r2SCAN meta-GGA gives monoclinic S3 Sc6 Se2 (C2/m) an electrical resistivity of a square nanowire 8 nm wide at 300 K (r2SCAN, with any SOC correction) of 66.3 micro-ohm cm, a Drude relaxation time at 300 K (r2SCAN, with any spin-orbit correction) of 13.1 fs, a phonon contribution to the resistivity at 77 K from Ziman's formula with the r2SCAN functional and any spin-orbit coupling (SOC) correction of 7.76 micro-ohm cm, a Drude plasma frequency calculated with r2SCAN of 2.53 eV, a d ln ρe-ph/dT at T = 300 K (r2SCAN, SOC-corrected where applicable) of 0.375 % per K and a ratio of worst-direction to best-direction resistivity in r2SCAN, after any SOC correction of 2.14.

r2SCAN meta-GGA predicts that Ag2MgSiTe4 (I-42m) has a r2SCAN-BTE phonon thermal conductivity at 300 K, maximised over all directions of 1.33 W/m·K.

the Boltzmann equation for a metal (on r²SCAN's electron-phonon coupling, with PBEsol's spin-orbit correction) gives monoclinic Hf1 N4 Zr5 (C2/m) a r2SCAN electron mean free path at 300 K, including any spin-orbit correction of 3.4 nm, a phonon-limited electrical resistivity at 300 K of 55.38 micro-ohm cm, an electrical resistivity of a square nanowire 8 nm wide at 300 K (r2SCAN, with any SOC correction) of 44.0 micro-ohm cm, a Drude relaxation time at 300 K (r2SCAN, with any spin-orbit correction) of 7.7 fs, a ratio of worst-direction to best-direction resistivity in r2SCAN, after any SOC correction of 3.19 and a phonon-limited resistivity at 300 K along the most conductive direction (r2SCAN, with any spin-orbit correction) of 33.80 micro-ohm cm.

G0W0 from r²SCAN gives cubic Rh2 W1 Zn1 (Fm-3m) an inelastic lifetime τ of 2 eV electrons in the G0W0 approximation of 2.38 fs, an electron λ_inel (2 eV, G₀W₀) of 1.5 nm, an electron λ_inel (5 eV, G₀W₀) of 1.6 nm, a G0W0 quasiparticle lifetime of holes 2 eV below the Fermi level of 7.0 fs and an inelastic mean free path (IMFP) of 2 eV holes from G₀W₀ of 2.3 nm.

r²SCAN+rVV10 gives tetragonal Cd1 Mg4 Te5 (I-4) (temperature: 300) a r2SCAN-BTE phonon thermal conductivity at 300 K, maximised over all directions of 5.96 W/m·K, an average lattice thermal conductivity κL at 300 K without isotope scattering (Boltzmann transport equation, r2SCAN) of 5.92 W/m·K, a four-phonon (4ph) share of scattering among the phonons responsible for heat transport at 300 K from the Peierls–Boltzmann equation in r2SCAN of 16.0 %, a phonon mean free path at 50% cumulative lattice thermal conductivity at 300 K (BTE, r2SCAN) of 198.7 nm, a lattice thermal conductivity κa at 300 K from r2SCAN BTE calculations of 5.96 W/m·K and a κ_lat,b (300 K, BTE, r2SCAN) of 5.96 W/m·K.

r2SCAN meta-GGA predicts that orthorhombic LaLuO3 has a total (electronic + ionic) dielectric constant of 32.3. Measurements on LaLuO3 (Pnma) find a static permittivity of 22 (perovskite, single crystal).

r²SCAN, with independent particles gives monoclinic Cd1 Rh1 Sr1 (P21/c) a film k at 365 nm of 2.48 and a thin-film refractive index (n) at λ = 365 nm of 1.67.

a photodiode's simulation (drift-diffusion, with HSE06's gap and AMSET on r²SCAN's bands) gives delafossite CuAlO2 (R-3m) (remark: for evenly absorbed light, since the calculation absorbs none) a PD bandwidth of 1.11 GHz and a saturation photocurrent per unit area of 176.2 A/cm².

r²SCAN with spin-orbit coupling gives cubic As7 Bi1 In8 (F-43m) a signed inversion gap at the r2SCAN level (positive if normal, negative if inverted) of -0.58 eV.

r2SCAN meta-GGA predicts that orthorhombic Ag5 Ca2(112) (Ibam) has a workfunction of 3.30 eV.

r2SCAN meta-GGA gives the (001) surface of SrPrVO4 (I4mm) a surface energy σ of 1.23 J/m².

DFT (PBEsol) gives tetragonal Si1 Ti2(001) (I4/mcm) a surface energy σ of 2.49 J/m².